{"compound": "δ′-Ti2N", "space_group": "I41/amd", "system": "Zr substituting for Ti, 1 in 20", "method": "HSE06", "density of states within about 0.4 eV of the Fermi energy [states/eV per atom]": 0.306}